crystal, space group, system, functional, remark, result, measured
Sn, -, "(111)-cut slab, thickness ≈ 8 Å, Sb substituted for the outermost Sn", DFT (LDA), -, calculated bandgap 0.00 eV, -
C3 Hf2 Zr1, P3̄m1, "V_Hf× defect, 24 atoms per supercell", DFT (PBEsol), -, electronic DOS in a window of about ±0.4 eV centered on the Fermi energy 0.298 states/eV per atom, -
MoReS4, Pm, -, PBE+D3(BJ), -, lattice constant a 5.464 Å; cell parameter along the b axis 3.114 Å; lattice constant c 6.272 Å; D_calc 6.672 g/cm^3; avg. NN distance rNN 2.386 Å; β (conventional cell) 106.8 deg, -
S2 Zr1, -, "V_Zr× defect in a sheet, 36 atoms per supercell", DFT (PBEsol), -, ionisation energy 6.32 eV, -
Be1 O2 Zn1, I4̄2d, -, DFT (PBE), -, lattice constant a 4.300 Å; lattice constant c 8.013 Å, -
Ge2 N4 Si1, I4̄2d, -, DFT (r2SCAN), -, lattice constant a 6.728 Å; lattice constant c 6.610 Å, -
TaNbP2, Imm2, "neutral P vacancy (next to 2 Nb and 4 Ta), 36-atom cell", DFT (PBE), -, average outward displacement of the defect's nearest neighbors 0.008 Å; maximum host-atom displacement Δr_max 0.050 Å, -
Ba1 O3 Zr1, I4/mcm, "F_O defect (site 1 of 2), 1 of 18 replaced", DFT (PBE), -, calculated energy separation between the highest filled and lowest empty states 0.000 eV, -
NaCl-type BaO, -, -, PBE+D3(BJ), -, calculated bandgap 2.06 eV, "band gap 3.8 eV (cubic, 300 K)"
Nb1 S5 Te3 W3, Cm, -, DFT (LDA), doubtful, electronic DOS in a window of about ±0.4 eV centered on the Fermi energy 0.254 states/eV per atom, -
Ge1 Si1 W1, I4mm, "Ga_Ge defect, 1 of 9 replaced", optB88-vdW, -, electronic DOS in a window of about ±0.4 eV centered on the Fermi energy 0.224 states/eV per atom, -
(1 0 0) Pb3 Se2 Te1 surface, Immm, 8.9 Å thick, HSE06@PBE, -, EA 3.62 eV, -
Ge1 Mg1 O4 Zn1, Imma, "V_Mg× defect, 28 atoms per supercell", LAK, -, total spin moment ms of the cell 2 Bohr magnetons; largest single-site spin moment (m_max) 0.372 Bohr magnetons, -
Cl1 F1 Rb2, P4/mbm, -, revPBE+D3(BJ), -, me* 0.45 m₀, -
Sn3Ge4Si3, Cm, "P substituting for Si (site 2 of 3), 1 in 9", DFT (LDA), -, calculated energy separation between the highest filled and lowest empty states 0.000 eV, -
Co2 Ir1 Ni1, P3m1, "Fe_Ni defect (next to 6 Co and 6 Ni), x_Fe = 25%", DFT (PBEsol), -, lattice constant a 2.584 Å; lattice constant c 16.14 Å; mean dopant–neighbour distance over the 12 closest atoms 2.523 Å; relative change in mean atomic volume 0.206 %, -
Co1 Fe2 Ni1, P4/mmm, -, AM05, doubtful: it includes the strain energy of another functional's geometry, formation energy per atom 0.04 eV/atom, -
AsSbSTe2, R3m, "sheet, 3 layers", PBE+D3, doubtful, ionisation energy 4.47 eV, -
Sn2Ge3Si3, P3m1, "Ga substituting for Ge (site 3 of 3), 1 in 12", DFT (PBEsol), -, lattice constant a 4.078 Å; lattice constant c 13.54 Å; mean dopant–neighbour distance over the 4 closest atoms 2.521 Å; relative change in mean atomic volume -0.357 %, -
1T-PtSe2, P-3m1, "sheet, 3 layers", PBE+D3(BJ), -, workfunction 4.70 eV, -
NbSSe, -, sheet, PW91, doubtful, workfunction 5.91 eV, -
Cu2 O3 Sr1, Pmmn, "N_O defect (6-fold site), x_N = 8.33%", DFT (PBE), -, electronic DOS in a window of about ±0.4 eV centered on the Fermi energy 0.347 states/eV per atom, -
La1 Sb1 Sc1, I4/mmm, "V_Sb× defect, 30 atoms per supercell", DFT (r2SCAN), -, electronic DOS in a window of about ±0.4 eV centered on the Fermi energy 1.302 states/eV per atom, -
Bi1 Br6 Sb1, R3, "two-dimensional structure, 1-layer slab", PBE+D3(BJ), -, EA 4.19 eV, -
(0 1 0) ordered Sn₀.₅Si₀.₅O₂ surface, P2₁/c, 9.1 Å thick, DFT (PBEsol), -, EA 5.88 eV, -
(1 1 0) O2 Si1 surface, C222₁, 4.4 Å thick, rigid-ion Morse (force field), -, surface energy σ 1.31 J m⁻², O2 Si1 (amorphous): mean surface energy 0.27 J/m² (surface enthalpy)
(1 1 0) chalcopyrite CuGaSe₂ surface, I4̄2d, 3.9 Å thick, DFT (PBEsol), -, ionisation energy 5.61 eV, -
ordered Ge₁.₅Si₁.₅N₄, C2, "B_Si defect (site 2 of 2), 1 of 6 replaced", DFT (PBE), -, total spin moment ms of the cell 1 Bohr magnetons; largest single-site spin moment (m_max) 0.089 Bohr magnetons, -
(112̄0) Cu2 Ga1 Sr1 surface, R3̄m, 4.2 Å thick, DFT (PBEsol), -, electronic DOS in a window of about ±0.2 eV centered on the Fermi energy 0.835 states/eV per atom, -
(112̄0) Al1 O3 Y1 surface, R3̄c, 10.6 Å thick, DFT (PBEsol), -, calculated bandgap 3.98 eV, -
Al3 N1 O3, R3̄m, "Ge_N defect, 1 of 4 replaced", PBE+D3(BJ), -, substitution energy 8.87 eV, -
(0 0 1) B20 NiSi surface, -, 8.9 Å thick, DFT (PBE), doubtful: it includes the strain energy of another functional's geometry, surface energy σ 0.78 J m⁻², -